Relaxed structures from a DFT study of these cases:
- the Al-S pair (Al on Mo's site and S on Mo's site) in Mo (Im-3m); 108-site supercell
- Al on Mo's site in Mo (Im-3m); 108-site supercell
- S on Mo's site in Mo (Im-3m); 108-site supercell

They can include metastable forms, forms that only their symmetry keeps from distorting, and reference structures, such as a clean host or a free molecule. Many lattices were held, and may come from another functional. Learned potentials proposed many of the starting structures, and made any amorphous part.

A supercell with S in place of Mo (107 Mo and 1 S atoms), relaxed in r2SCAN:
108
Lattice="0 -9.4647 -9.4647 9.4647 -9.4647 0 -9.4647 -9.4647 0" pbc="T T T"
Mo -3.148 -25.232 -9.458
Mo -0.007 -25.232 -9.458
Mo -3.148 -22.091 -9.458
Mo -0.007 -22.091 -9.458
Mo -6.31 -18.929 -9.461
Mo 3.155 -18.929 -9.461
S -1.577 -23.662 -7.887
Mo 1.603 -23.662 -7.887
Mo -4.727 -20.513 -7.887
Mo -1.577 -20.481 -7.887
Mo 1.572 -20.513 -7.887
Mo 4.731 -20.506 -7.887
Mo -4.733 -17.353 -7.887
Mo -1.577 -17.361 -7.887
Mo 1.578 -17.353 -7.887
Mo 7.887 -17.378 -7.887
Mo -7.893 -17.346 -7.887
Mo 4.738 -17.346 -7.887
Mo -4.742 -14.197 -7.887
Mo -1.577 -14.197 -7.887
Mo 1.587 -14.197 -7.887
Mo 4.707 -14.197 -7.887
Mo -1.577 -11.033 -7.887
Mo 1.578 -11.041 -7.887
Mo -0.007 -25.232 -6.317
Mo -3.148 -22.091 -6.317
Mo -0.007 -22.091 -6.317
Mo -6.31 -18.929 -6.313
Mo -3.158 -18.928 -6.307
Mo 0.003 -18.928 -6.307
Mo 3.155 -18.929 -6.313
Mo -6.309 -15.777 -6.307
Mo -3.155 -15.775 -6.309
Mo 0.001 -15.775 -6.309
Mo 3.154 -15.777 -6.307
Mo 6.317 -15.767 -6.317
Mo -6.309 -12.617 -6.307
Mo -3.155 -12.619 -6.309
Mo 0.001 -12.619 -6.309
Mo 3.154 -12.617 -6.307
Mo -3.158 -9.466 -6.307
Mo 0.003 -9.466 -6.307
Mo -1.577 -20.513 -4.738
Mo 1.57 -20.515 -4.74
Mo -4.74 -17.359 -4.725
Mo -1.577 -17.353 -4.731
Mo 1.585 -17.359 -4.725
Mo 4.74 -17.344 -4.74
Mo -7.893 -14.197 -4.738
Mo -4.733 -14.197 -4.731
Mo -1.577 -14.197 -4.723
Mo 1.578 -14.197 -4.731
Mo 4.738 -14.197 -4.738
Mo 7.887 -14.197 -4.707
Mo -4.74 -11.035 -4.725
Mo -1.577 -11.041 -4.731
Mo 1.585 -11.035 -4.725
Mo 4.74 -11.05 -4.74
Mo -1.577 -7.882 -4.738
Mo 1.57 -7.879 -4.74
Mo -3.151 -18.929 -3.155
Mo -0.003 -18.929 -3.155
Mo -6.31 -15.771 -3.155
Mo -3.158 -15.777 -3.156
Mo 0.003 -15.777 -3.156
Mo 3.155 -15.771 -3.155
Mo -9.462 -12.617 -3.154
Mo -6.31 -12.623 -3.155
Mo -3.158 -12.617 -3.156
Mo 0.003 -12.617 -3.156
Mo 3.155 -12.623 -3.155
Mo 6.307 -12.617 -3.154
Mo -6.31 -9.465 -3.155
Mo -3.151 -9.465 -3.155
Mo -0.003 -9.465 -3.155
Mo 3.155 -9.465 -3.155
Mo -3.158 -6.313 -3.154
Mo 0.003 -6.313 -3.154
Mo -1.577 -17.346 -1.572
Mo 1.57 -17.344 -1.57
Mo -4.727 -14.197 -1.572
Mo -1.577 -14.197 -1.603
Mo 1.572 -14.197 -1.572
Mo 4.731 -14.197 -1.578
Mo -7.88 -11.035 -1.585
Mo -4.725 -11.05 -1.57
Mo -1.577 -11.048 -1.572
Mo 1.57 -11.05 -1.57
Mo 4.725 -11.035 -1.585
Mo 7.887 -11.041 -1.578
Mo -4.74 -7.894 -1.585
Mo -1.577 -7.888 -1.578
Mo 1.585 -7.894 -1.585
Mo 4.74 -7.879 -1.57
Mo -1.577 -4.732 -1.587
Mo 1.578 -4.732 -1.578
Mo -6.311 -12.617 -0.003
Mo 3.156 -12.617 -0.003
Mo -9.462 -9.466 -0.003
Mo -3.158 -9.464 -0.003
Mo 0.003 -9.464 -0.003
Mo 6.307 -9.466 -0.003
Mo -6.309 -6.313 -0.003
Mo -3.155 -6.31 -0.001
Mo 0.001 -6.31 -0.001
Mo 3.154 -6.313 -0.003
Mo -3.155 -3.154 -0.001
Mo 0.001 -3.154 -0.001

A supercell with S in place of Mo (107 Mo and 1 S atoms), relaxed in r2SCAN:
108
Lattice="0 -9.4647 -9.4647 9.4647 -9.4647 0 -9.4647 -9.4647 0" pbc="T T T"
Mo 0.001 -25.241 -9.458
Mo -3.156 -22.083 -9.458
Mo 0.001 -22.083 -9.458
Mo -6.31 -18.929 -9.462
Mo 3.155 -18.929 -9.462
Mo 6.308 -15.776 -9.458
Mo 1.607 -23.662 -7.902
Mo -4.726 -20.513 -7.889
Mo -1.577 -20.477 -7.902
Mo 1.571 -20.513 -7.889
Mo 4.731 -20.506 -7.885
Mo -4.733 -17.353 -7.885
Mo -1.577 -17.358 -7.887
Mo 1.578 -17.353 -7.885
Mo 7.887 -17.382 -7.902
Mo -7.893 -17.346 -7.889
Mo 4.738 -17.346 -7.889
Mo -4.739 -14.197 -7.887
Mo -1.577 -14.197 -7.887
Mo 1.584 -14.197 -7.887
Mo 4.702 -14.197 -7.902
Mo -1.577 -11.036 -7.887
Mo 1.578 -11.041 -7.885
S -1.577 -23.662 -7.684
Mo -0.013 -25.226 -6.319
Mo -3.142 -22.098 -6.319
Mo -0.013 -22.098 -6.319
Mo -6.31 -18.929 -6.314
Mo -3.158 -18.932 -6.306
Mo 0.003 -18.932 -6.306
Mo 3.155 -18.929 -6.314
Mo -6.312 -15.777 -6.306
Mo -3.156 -15.775 -6.309
Mo 0.001 -15.775 -6.309
Mo 3.158 -15.777 -6.306
Mo 6.323 -15.761 -6.319
Mo -6.312 -12.617 -6.306
Mo -3.156 -12.619 -6.309
Mo 0.001 -12.619 -6.309
Mo 3.158 -12.617 -6.306
Mo -3.158 -9.462 -6.306
Mo 0.003 -9.462 -6.306
Mo -1.577 -20.511 -4.74
Mo 1.574 -20.51 -4.738
Mo -4.738 -17.358 -4.724
Mo -1.577 -17.353 -4.731
Mo 1.583 -17.358 -4.724
Mo 4.736 -17.349 -4.738
Mo -7.892 -14.197 -4.74
Mo -4.733 -14.197 -4.731
Mo -1.577 -14.197 -4.721
Mo 1.578 -14.197 -4.731
Mo 4.737 -14.197 -4.74
Mo 7.887 -14.197 -4.69
Mo -4.738 -11.036 -4.724
Mo -1.577 -11.041 -4.731
Mo 1.583 -11.036 -4.724
Mo 4.736 -11.045 -4.738
Mo -1.577 -7.883 -4.74
Mo 1.574 -7.884 -4.738
Mo -3.152 -18.928 -3.154
Mo -0.003 -18.928 -3.154
Mo -6.308 -15.772 -3.154
Mo -3.156 -15.776 -3.155
Mo 0.001 -15.776 -3.155
Mo 3.153 -15.772 -3.154
Mo -9.46 -12.615 -3.154
Mo -6.308 -12.623 -3.154
Mo -3.156 -12.618 -3.155
Mo 0.001 -12.618 -3.155
Mo 3.153 -12.623 -3.154
Mo 6.306 -12.615 -3.154
Mo -6.31 -9.465 -3.157
Mo -3.152 -9.466 -3.154
Mo -0.003 -9.466 -3.154
Mo 3.155 -9.465 -3.157
Mo -3.159 -6.314 -3.154
Mo 0.004 -6.314 -3.154
Mo -1.577 -17.346 -1.573
Mo 1.566 -17.34 -1.568
Mo -4.726 -14.197 -1.573
Mo -1.577 -14.197 -1.587
Mo 1.571 -14.197 -1.573
Mo 4.732 -14.197 -1.58
Mo -4.721 -11.054 -1.568
Mo 1.566 -11.054 -1.568
Mo -7.878 -11.033 -1.584
Mo -1.577 -11.048 -1.573
Mo 4.724 -11.033 -1.584
Mo 7.887 -11.041 -1.58
Mo -4.741 -7.896 -1.584
Mo -1.577 -7.888 -1.58
Mo 1.586 -7.896 -1.584
Mo 4.744 -7.876 -1.568
Mo -1.577 -4.732 -1.583
Mo 1.578 -4.732 -1.58
Mo 3.161 -12.617 -0.002
Mo -3.158 -9.459 -0.002
Mo 0.003 -9.459 -0.002
Mo 6.307 -9.471 -0.002
Mo -6.304 -6.313 -0.002
Mo -3.154 -6.309 -0.001
Mo -0.001 -6.309 -0.001
Mo 3.149 -6.313 -0.002
Mo -3.154 -3.156 -0.001
Mo -0.001 -3.156 -0.001
Mo 3.149 -3.152 -0.002
Mo 0.003 -0.006 -0.002

A supercell with interstitial S (108 Mo and 1 S atoms), relaxed in r2SCAN:
109
Lattice="0 -9.4647 -9.4647 9.4647 -9.4647 0 -9.4647 -9.4647 0" pbc="T T T"
Mo 3.168 -18.927 -9.451
Mo 3.168 -15.777 -9.451
Mo -3.157 -18.921 -9.445
Mo 0.014 -18.93 -9.438
Mo -3.157 -15.782 -9.445
Mo 0.014 -15.774 -9.438
Mo 8.001 -17.352 -8.292
Mo 1.565 -23.676 -7.884
Mo -1.564 -23.614 -7.932
Mo 4.688 -20.581 -7.93
Mo -4.746 -20.48 -7.887
Mo -1.576 -20.487 -7.879
Mo 1.577 -20.515 -7.884
Mo -7.898 -17.352 -7.896
Mo -4.743 -17.352 -7.887
Mo -1.567 -17.352 -7.862
Mo 1.612 -17.352 -7.873
Mo 4.786 -17.352 -7.891
Mo -4.746 -14.223 -7.887
Mo -1.576 -14.217 -7.879
Mo 1.577 -14.188 -7.884
Mo 4.688 -14.122 -7.93
Mo -1.564 -11.09 -7.932
Mo 1.565 -11.028 -7.884
Mo -0.006 -22.081 -6.31
Mo -3.159 -21.973 -6.31
Mo -3.165 -18.904 -6.31
Mo 0.011 -18.929 -6.31
Mo 3.166 -18.938 -6.31
S 7.099 -17.352 -6.31
Mo -6.344 -15.789 -6.31
Mo -3.165 -15.8 -6.31
Mo 0.011 -15.775 -6.31
Mo 3.166 -15.766 -6.31
Mo 9.411 -15.771 -6.31
Mo 6.196 -15.37 -6.31
Mo -3.159 -12.73 -6.31
Mo -6.328 -12.648 -6.31
Mo -0.006 -12.623 -6.31
Mo 3.136 -12.591 -6.31
Mo -3.269 -9.869 -6.31
Mo -0.054 -9.468 -6.31
Mo 3.12 -9.45 -6.31
Mo -1.567 -17.352 -4.758
Mo -1.576 -20.487 -4.74
Mo 1.577 -20.515 -4.735
Mo -4.743 -17.352 -4.733
Mo 1.612 -17.352 -4.747
Mo 4.786 -17.352 -4.729
Mo -7.9 -14.211 -4.735
Mo -4.746 -14.223 -4.732
Mo -1.576 -14.217 -4.74
Mo 1.577 -14.188 -4.735
Mo 4.688 -14.122 -4.689
Mo 7.901 -14.149 -4.688
Mo -4.777 -11.117 -4.689
Mo -1.564 -11.09 -4.688
Mo 1.565 -11.028 -4.735
Mo 4.718 -11.016 -4.732
Mo 1.567 -7.887 -4.723
Mo -1.463 -7.887 -4.328
Mo 0.002 -22.074 -3.153
Mo -3.157 -18.921 -3.175
Mo 0.014 -18.93 -3.181
Mo 3.168 -18.927 -3.169
Mo -3.157 -15.782 -3.175
Mo 0.014 -15.774 -3.181
Mo 3.168 -15.777 -3.169
Mo -3.16 -12.644 -3.15
Mo 0.002 -12.63 -3.153
Mo 6.305 -12.595 -3.15
Mo 6.296 -15.73 -3.107
Mo -6.325 -12.632 -3.145
Mo 3.14 -12.607 -3.145
Mo -3.169 -9.51 -3.107
Mo 0.045 -9.508 -3.08
Mo 3.155 -9.462 -3.146
Mo 0.045 -6.267 -3.08
Mo 3.155 -6.313 -3.146
Mo -1.573 -17.352 -1.688
Mo 1.596 -17.352 -1.606
Mo -4.734 -14.196 -1.588
Mo -1.572 -14.192 -1.602
Mo 1.593 -14.187 -1.59
Mo 4.73 -14.196 -1.567
Mo -7.872 -11.052 -1.59
Mo 1.593 -11.052 -1.565
Mo -4.734 -11.044 -1.567
Mo -1.572 -11.047 -1.553
Mo 4.73 -11.044 -1.588
Mo 7.892 -11.047 -1.602
Mo -4.726 -7.887 -1.574
Mo 4.738 -7.887 -1.581
Mo -1.572 -4.728 -1.553
Mo 1.593 -4.723 -1.565
Mo -1.573 -7.887 -1.467
Mo 1.596 -7.887 -1.549
Mo 0.045 -15.731 -0.075
Mo -9.42 -9.508 -0.075
Mo 3.155 -15.778 -0.009
Mo -3.169 -15.73 -0.048
Mo -6.325 -12.607 -0.01
Mo -3.16 -12.595 -0.005
Mo 0.002 -12.609 -0.001
Mo 3.14 -12.632 -0.01
Mo -6.31 -9.462 -0.009
Mo 6.296 -9.51 -0.048
Mo -3.16 -3.18 -0.005
Mo 0.002 -3.165 -0.001

A supercell with Al in place of Mo and S in place of Mo (1 Al, 106 Mo and 1 S atoms), relaxed in r2SCAN:
108
Lattice="0 -9.4647 -9.4647 9.4647 -9.4647 0 -9.4647 -9.4647 0" pbc="T T T"
Mo -6.311 -18.928 -9.464
Mo -3.145 -18.887 -9.453
Mo -0.006 -18.94 -9.463
Mo 3.155 -18.929 -9.462
Mo -3.153 -15.779 -9.462
Mo 0.004 -15.778 -9.462
Mo 3.165 -15.768 -9.463
Mo -3.154 -12.621 -9.463
Mo 0.005 -12.621 -9.462
Mo 3.113 -12.629 -9.453
Al -1.578 -23.661 -7.885
Mo 1.55 -23.666 -7.883
Mo -4.721 -20.518 -7.926
Mo -1.584 -20.547 -7.898
Mo 1.585 -20.504 -7.888
Mo 4.732 -20.507 -7.889
Mo -7.881 -17.358 -7.887
Mo -4.737 -17.351 -7.886
Mo -1.575 -17.354 -7.885
Mo 1.577 -17.352 -7.893
Mo 4.729 -17.36 -7.888
Mo 7.892 -17.324 -7.883
Mo -4.739 -14.198 -7.886
Mo -1.578 -14.197 -7.887
Mo 1.579 -14.199 -7.885
Mo 4.772 -14.191 -7.898
Mo -1.576 -11.035 -7.886
Mo 1.576 -11.038 -7.886
Mo 0.011 -22.079 -6.299
Mo -6.3 -18.94 -6.317
Mo -3.153 -18.941 -6.317
Mo -0.014 -18.944 -6.324
Mo 3.147 -18.922 -6.311
Mo -6.306 -15.783 -6.302
Mo -3.152 -15.778 -6.306
Mo 0.011 -15.786 -6.298
Mo 3.17 -15.76 -6.324
Mo 6.304 -15.786 -6.299
Mo -6.305 -12.62 -6.309
Mo -3.153 -12.622 -6.305
Mo 0.004 -12.622 -6.306
Mo 3.166 -12.621 -6.317
Mo 6.305 -12.615 -6.259
Mo -3.154 -9.469 -6.309
Mo 0.009 -9.468 -6.302
Mo 0.021 -6.331 -6.288
Mo 7.891 -14.201 -4.76
Mo -1.578 -20.504 -4.727
Mo 1.567 -20.508 -4.743
Mo -4.732 -17.356 -4.731
Mo -1.584 -17.352 -4.733
Mo 1.578 -17.353 -4.73
Mo 4.734 -17.341 -4.743
Mo -7.882 -14.198 -4.727
Mo -4.738 -14.199 -4.734
Mo -1.575 -14.199 -4.728
Mo 1.578 -14.191 -4.733
Mo 4.73 -14.196 -4.727
Mo -4.746 -11.029 -4.736
Mo -1.576 -11.037 -4.734
Mo 1.581 -11.042 -4.731
Mo 4.733 -11.043 -4.739
Mo -1.577 -7.892 -4.727
Mo 1.572 -7.882 -4.738
Mo -3.152 -18.929 -3.155
Mo -0.002 -18.922 -3.163
Mo 3.144 -18.919 -3.165
Mo 3.147 -15.773 -3.163
Mo -6.314 -12.621 -3.158
Mo -3.147 -12.627 -3.199
Mo 3.155 -12.623 -3.155
Mo 6.309 -12.618 -3.154
Mo -3.154 -9.46 -3.158
Mo 3.151 -9.461 -3.161
Mo -3.155 -6.309 -3.15
Mo 0.007 -6.317 -3.151
Mo -0.001 -3.155 -3.15
Mo -6.304 -15.771 -3.148
Mo -3.154 -15.768 -3.143
Mo -0.014 -15.761 -3.141
Mo -0.007 -12.621 -3.143
Mo -0.003 -9.47 -3.148
Mo -1.578 -17.356 -1.581
Mo 1.567 -17.341 -1.575
Mo -4.727 -14.164 -1.57
Mo 1.581 -14.197 -1.581
Mo 4.731 -14.196 -1.578
Mo -7.89 -11.029 -1.591
Mo -4.745 -11.029 -1.591
Mo -1.61 -11.047 -1.57
Mo 1.571 -11.041 -1.579
Mo 4.726 -11.036 -1.584
Mo 7.886 -11.041 -1.578
Mo -4.746 -7.884 -1.591
Mo -1.576 -7.886 -1.582
Mo 1.58 -7.89 -1.578
Mo 4.731 -7.881 -1.579
Mo -1.577 -4.733 -1.584
Mo 1.576 -4.734 -1.582
Mo -1.594 -14.18 -1.529
S -3.33 -12.444 -0.241
Mo 0.01 -15.784 -0.005
Mo 0.057 -12.614 0
Mo 3.157 -12.618 -0.002
Mo 6.309 -9.466 -0.002
Mo 6.304 -6.367 0
Mo -6.306 -6.31 0
Mo 0.001 -0.004 0

A supercell with Al in place of Mo and S in place of Mo (1 Al, 106 Mo and 1 S atoms), relaxed in r2SCAN:
108
Lattice="0 -9.4647 -9.4647 9.4647 -9.4647 0 -9.4647 -9.4647 0" pbc="T T T"
Mo 3.153 -22.082 -9.459
Mo -6.307 -18.932 -9.462
Mo -3.155 -18.93 -9.461
Mo 0.002 -18.936 -9.46
Mo 3.155 -18.929 -9.463
Mo 6.307 -18.927 -9.459
Mo -6.312 -15.779 -9.457
Mo -3.156 -15.775 -9.461
Mo 0.002 -15.776 -9.46
Mo 3.162 -15.776 -9.46
Mo -3.156 -12.619 -9.464
Mo 0 -12.619 -9.461
Mo 3.155 -12.619 -9.461
Mo 0.005 -9.462 -9.457
Mo 1.53 -23.662 -7.891
Mo -1.578 -20.563 -7.896
Mo -4.724 -20.515 -7.898
Mo 1.573 -20.509 -7.891
Mo 4.727 -20.501 -7.881
Mo -7.882 -17.357 -7.881
Mo -4.734 -17.36 -7.879
Mo -1.575 -17.369 -7.888
Mo 1.583 -17.358 -7.881
Mo 4.735 -17.348 -7.891
Mo 7.888 -17.304 -7.891
Mo -4.747 -14.198 -7.889
Mo -1.577 -14.198 -7.88
Mo 1.594 -14.199 -7.888
Mo 4.788 -14.197 -7.896
Mo -1.576 -11.027 -7.889
Mo 1.585 -11.04 -7.879
Al -1.58 -23.66 -7.802
Mo 0.022 -22.064 -6.287
Mo -3.151 -18.927 -6.31
Mo -0.005 -18.926 -6.31
Mo 3.153 -18.928 -6.313
Mo -6.304 -15.77 -6.307
Mo -3.154 -15.776 -6.312
Mo 0.002 -15.776 -6.305
Mo 3.152 -15.769 -6.31
Mo 6.29 -15.797 -6.287
Mo -6.307 -12.622 -6.31
Mo -3.157 -12.618 -6.319
Mo 0.001 -12.62 -6.312
Mo 3.152 -12.623 -6.31
Mo 6.289 -12.599 -6.283
Mo -3.153 -9.468 -6.31
Mo -0.004 -9.471 -6.307
Mo 3.155 -9.465 -6.312
Mo 0.024 -6.334 -6.286
Mo -1.587 -14.187 -4.754
Mo 7.888 -14.197 -4.767
Mo -1.577 -20.501 -4.729
Mo 1.583 -20.501 -4.734
Mo 4.727 -17.357 -4.734
Mo -4.726 -17.343 -4.722
Mo -1.578 -17.342 -4.728
Mo 1.573 -17.347 -4.726
Mo -7.884 -14.198 -4.728
Mo -4.728 -14.195 -4.732
Mo 1.567 -14.197 -4.728
Mo 4.726 -14.197 -4.729
Mo -4.727 -11.048 -4.724
Mo -1.579 -11.046 -4.732
Mo 1.569 -11.049 -4.722
Mo 4.726 -11.036 -4.736
Mo -1.576 -7.891 -4.728
Mo 1.584 -7.894 -4.731
Mo 0.001 -18.931 -3.156
Mo 3.157 -15.775 -3.156
Mo -6.32 -12.619 -3.157
Mo -3.167 -12.608 -3.167
Mo 3.162 -12.619 -3.156
Mo -6.31 -9.465 -3.152
Mo -3.155 -9.454 -3.157
Mo -0.001 -9.461 -3.155
Mo 3.155 -9.465 -3.152
Mo 6.31 -9.472 -3.156
Mo 3.151 -6.309 -3.155
Mo -3.152 -15.771 -3.148
Mo -0.015 -15.76 -3.127
Mo -0.004 -12.623 -3.148
Mo 6.311 -12.621 -3.148
Mo -3.155 -6.308 -3.148
Mo 0 -6.31 -3.146
Mo -0.002 -3.155 -3.148
Mo -1.585 -17.382 -1.591
Mo 1.572 -17.346 -1.572
Mo -4.745 -14.186 -1.597
Mo 1.607 -14.189 -1.591
Mo 4.723 -14.197 -1.577
Mo -7.885 -11.038 -1.576
Mo -4.728 -11.046 -1.575
Mo -1.589 -11.03 -1.597
Mo 1.567 -11.049 -1.572
Mo 4.728 -11.038 -1.578
Mo 7.887 -11.033 -1.577
Mo -4.736 -7.889 -1.576
Mo -1.577 -7.899 -1.576
Mo 1.581 -7.891 -1.575
Mo 4.739 -7.876 -1.572
Mo -1.576 -4.734 -1.586
Mo 1.589 -4.733 -1.576
S -1.462 -14.312 -1.401
Mo -3.143 -15.772 -0.043
Mo 0.01 -15.784 -0.027
Mo -3.16 -12.615 -0.037
Mo -0.002 -12.631 -0.043

A supercell with Al in place of Mo and S in place of Mo (1 Al, 106 Mo and 1 S atoms), relaxed in r2SCAN:
108
Lattice="0 -9.4647 -9.4647 9.4647 -9.4647 0 -9.4647 -9.4647 0" pbc="T T T"
Mo -6.304 -22.071 -9.456
Mo -6.304 -18.935 -9.451
Mo -3.168 -18.935 -9.456
Mo 3.153 -18.928 -9.463
Mo 0 -15.775 -9.461
Mo -3.154 -12.62 -9.463
Al -1.581 -23.658 -7.887
Mo 1.539 -23.662 -7.887
Mo -1.563 -20.559 -7.887
Mo 1.571 -20.502 -7.887
Mo 4.733 -20.507 -7.887
S -4.848 -20.391 -7.887
Mo -7.88 -17.359 -7.887
Mo -1.584 -17.371 -7.887
Mo -4.726 -17.317 -7.887
Mo 1.575 -17.35 -7.887
Mo 4.728 -17.346 -7.887
Mo 7.887 -17.313 -7.887
Mo -4.742 -14.203 -7.887
Mo -1.576 -14.198 -7.887
Mo 1.597 -14.191 -7.887
Mo 4.784 -14.212 -7.887
Mo -1.572 -11.032 -7.887
Mo 1.542 -11.048 -7.887
Mo 0.02 -22.069 -6.293
Mo -6.304 -18.935 -6.323
Mo -3.168 -18.935 -6.319
Mo -0.005 -18.927 -6.309
Mo 3.153 -18.928 -6.311
Mo -6.312 -15.775 -6.306
Mo -3.151 -15.772 -6.307
Mo 0 -15.775 -6.314
Mo 3.152 -15.77 -6.309
Mo 6.295 -15.795 -6.293
Mo -6.308 -12.62 -6.31
Mo -3.154 -12.62 -6.311
Mo -0.003 -12.623 -6.307
Mo 3.16 -12.606 -6.319
Mo 6.291 -12.601 -6.29
Mo -3.154 -9.467 -6.31
Mo 0 -9.462 -6.306
Mo 0.016 -6.326 -6.293
Mo 7.878 -14.187 -4.78
Mo -1.583 -20.505 -4.735
Mo 1.574 -20.509 -4.734
Mo -4.735 -17.361 -4.734
Mo -1.584 -17.361 -4.741
Mo 1.574 -17.348 -4.725
Mo 4.734 -17.348 -4.734
Mo -7.891 -14.203 -4.722
Mo -4.733 -14.199 -4.733
Mo -1.569 -14.206 -4.715
Mo 1.587 -14.191 -4.741
Mo 4.731 -14.192 -4.735
Mo 4.743 -11.053 -4.705
Mo -4.736 -11.038 -4.724
Mo -1.576 -11.041 -4.733
Mo 1.587 -11.04 -4.734
Mo -1.572 -7.883 -4.722
Mo 1.577 -7.887 -4.737
Mo -3.15 -18.927 -3.154
Mo -0.004 -18.933 -3.157
Mo 3.151 -18.926 -3.151
Mo -6.307 -15.77 -3.153
Mo -3.156 -15.774 -3.156
Mo -0.001 -15.774 -3.158
Mo 3.158 -15.77 -3.157
Mo -6.312 -12.624 -3.156
Mo -3.152 -12.623 -3.16
Mo 0 -12.618 -3.156
Mo 3.153 -12.624 -3.154
Mo -3.15 -9.462 -3.156
Mo -0.004 -9.468 -3.153
Mo 3.151 -9.461 -3.159
Mo -3.156 -6.31 -3.154
Mo -0.001 -6.309 -3.152
Mo 0 -3.154 -3.154
Mo 6.313 -12.623 -3.15
Mo 1.577 -17.352 -1.573
Mo -1.572 -17.348 -1.588
Mo -4.734 -14.192 -1.575
Mo 1.574 -14.203 -1.588
Mo 4.732 -14.199 -1.577
Mo -4.722 -11.053 -1.605
Mo -7.878 -11.04 -1.576
Mo -1.583 -11.041 -1.575
Mo 1.574 -11.044 -1.576
Mo 4.728 -11.038 -1.586
Mo 7.889 -11.041 -1.577
Mo -4.735 -7.897 -1.576
Mo -1.584 -7.897 -1.569
Mo 1.574 -7.884 -1.585
Mo 4.734 -7.884 -1.576
Mo -1.569 -4.741 -1.594
Mo 1.587 -4.726 -1.569
Mo -1.587 -14.187 -1.53
Mo 0 -18.927 -0.003
Mo 0.016 -15.79 -0.017
Mo 3.152 -15.775 -0.003
Mo -3.173 -12.601 -0.02
Mo 0.02 -12.605 -0.017
Mo 3.157 -12.62 0
Mo -0.005 -9.462 -0.001
Mo 6.311 -9.467 0
Mo -3.151 -6.307 -0.003
Mo 3.152 -6.305 -0.001
Mo 6.295 -6.33 -0.017
Mo -0.003 -3.158 -0.003

A supercell with Al in place of Mo and S in place of Mo (1 Al, 106 Mo and 1 S atoms), relaxed in r2SCAN:
108
Lattice="0 -9.4647 -9.4647 9.4647 -9.4647 0 -9.4647 -9.4647 0" pbc="T T T"
Mo 3.157 -22.086 -9.463
Mo -3.163 -18.919 -9.458
Mo -0.001 -18.927 -9.463
Mo 3.164 -18.921 -9.457
Mo -6.3 -15.782 -9.458
Mo -0.004 -12.623 -9.456
Al -1.589 -23.674 -7.895
Mo 1.54 -23.666 -7.888
Mo -4.737 -20.508 -7.888
Mo -1.582 -20.544 -7.888
Mo 1.584 -20.501 -7.885
Mo 4.735 -20.51 -7.89
Mo -7.888 -17.357 -7.888
Mo -4.733 -17.353 -7.886
Mo -1.576 -17.361 -7.887
Mo 4.729 -17.355 -7.887
Mo 1.574 -17.349 -7.89
Mo 7.89 -17.312 -7.887
Mo -4.741 -14.195 -7.887
Mo -1.579 -14.199 -7.882
Mo 1.588 -14.198 -7.883
Mo 4.773 -14.194 -7.887
Mo -1.579 -11.031 -7.883
Mo 1.579 -11.041 -7.886
Mo 0.007 -22.077 -6.334
Mo -6.304 -18.924 -6.321
Mo -3.152 -18.933 -6.305
Mo -0.001 -18.933 -6.306
Mo 3.155 -18.929 -6.312
Mo 6.305 -18.926 -6.319
Mo -6.314 -15.772 -6.305
Mo -3.162 -15.782 -6.319
Mo -0.001 -15.776 -6.312
Mo 3.158 -15.779 -6.319
Mo 6.296 -15.788 -6.283
Mo -6.313 -12.621 -6.306
Mo -3.157 -12.62 -6.312
Mo -0.001 -12.62 -6.321
Mo 3.154 -12.62 -6.311
Mo 6.299 -12.607 -6.286
Mo 0 -9.465 -6.311
Mo 0.012 -6.321 -6.286
Mo 7.897 -14.188 -4.766
Mo -1.555 -20.519 -4.719
Mo 1.57 -20.514 -4.733
Mo -4.736 -17.356 -4.725
Mo -1.58 -17.354 -4.737
Mo 1.586 -17.355 -4.734
Mo 4.738 -17.346 -4.733
Mo -7.899 -14.175 -4.719
Mo -4.734 -14.2 -4.737
Mo -1.577 -14.197 -4.72
Mo 1.579 -14.199 -4.731
Mo 4.732 -14.2 -4.729
Mo -4.736 -11.033 -4.734
Mo -1.579 -11.041 -4.731
Mo 1.582 -11.037 -4.729
Mo 4.74 -11.042 -4.739
Mo -1.58 -7.888 -4.729
Mo 1.577 -7.88 -4.739
S 0.058 -22.026 -3.35
Mo -3.156 -15.775 -3.159
Mo -0.001 -15.78 -3.16
Mo 3.155 -15.772 -3.156
Mo -3.16 -12.62 -3.16
Mo 0.001 -12.619 -3.158
Mo 3.164 -12.622 -3.155
Mo -6.315 -9.47 -3.154
Mo -3.152 -9.464 -3.156
Mo -0.003 -9.455 -3.155
Mo 3.156 -9.464 -3.156
Mo 6.319 -9.474 -3.155
Mo 3.146 -6.301 -3.155
Mo -0.004 -18.897 -3.142
Mo -6.277 -12.624 -3.142
Mo 6.291 -12.627 -3.141
Mo -3.148 -6.303 -3.15
Mo -0.008 -6.328 -3.141
Mo -1.58 -17.349 -1.579
Mo 1.578 -17.344 -1.573
Mo -4.729 -14.199 -1.579
Mo 1.581 -14.197 -1.58
Mo 4.726 -14.198 -1.573
Mo -7.884 -11.039 -1.589
Mo -4.724 -11.042 -1.573
Mo -1.577 -11.039 -1.58
Mo 1.573 -11.046 -1.574
Mo 4.725 -11.038 -1.579
Mo 7.889 -11.039 -1.578
Mo -4.736 -7.891 -1.581
Mo -1.579 -7.894 -1.573
Mo 1.582 -7.895 -1.579
Mo 4.735 -7.885 -1.577
Mo -1.583 -4.738 -1.583
Mo 1.581 -4.73 -1.578
Mo -1.576 -14.196 -1.537
Mo 0.017 -15.794 -0.019
Mo -3.175 -12.602 -0.019
Mo 0.018 -12.602 -0.009
Mo -6.322 -9.477 -0.007
Mo 6.321 -9.479 -0.01
Mo -3.143 -6.298 -0.01
Mo -0.002 -6.305 -0.004
Mo 3.14 -6.298 -0.01
Mo 6.282 -6.338 -0.016
Mo -3.15 -3.157 -0.004
Mo 3.146 -3.157 -0.004
Mo -0.002 -0.009 -0.004
